{"compound": "4H-carborundum", "system": "chlorine-hydrogen pair (Cl_C–H_i), 4H polytype, charge +1, spin 1/2, on the quasi-cubic site of C, about C1 symmetry, nucleus: Cl with 4 Si at 2.21 to 2.51 Å, part of the defect, 2.51 Å from the atom with the most spin", "method": "DFT-HSE06", "remark": "the sign means little, as η is near 1", "quadrupole coupling eQVzz/h of ³⁵Cl [MHz]": 15.9, "field-gradient asymmetry η": 0.95}
{"compound": "α-aluminium oxide", "space_group": "R-3c, rhombohedral", "system": "chlorine-hydrogen pair (Cl_O–H_i), charge +1, spin 1/2, about C1 symmetry, nucleus: Cl with 4 Al at 2.14 to 2.26 Å, part of the defect, 3.64 Å from the atom with the most spin", "method": "r2SCAN on HSE06 geometries", "remark": "this charge is never the stable one", "quadrupole coupling eQVzz/h of ³⁵Cl [MHz]": 13.3, "net spin on the atom (in its Voronoi cell) [electrons]": 0.000}
{"compound": "C", "space_group": "Fd-3m", "system": "Cl on C's site, charge -1, spin 1, about C2v symmetry, nucleus: Cl with 4 C at 1.73 to 2.08 Å, part of the defect, 2.08 Å from the atom with the most spin", "method": "DD-PBE0 on HSE06 geometries", "quadrupole coupling eQVzz/h of ³⁵Cl [MHz]": -57.7, "net spin on the atom (in its Voronoi cell) [electrons]": 0.367}